DFT results

NTa (space group P6̄m2, no. 187), WC-type structure, in biaxial tension in (11-20), equal strains in the plane, free along its normal by r²SCAN → M_biaxial (small-strain limit) 822 GPa
InP (space group F4̄3m, no. 216), in biaxial tension in (110), equal strains in the plane, free along its normal by r²SCAN → M_biaxial (small-strain limit) 134 GPa
Si (space group Fd3̄m, no. 227), in biaxial tension in (100), equal strains in the plane, free along its normal by r²SCAN → M_biaxial (small-strain limit) 185 GPa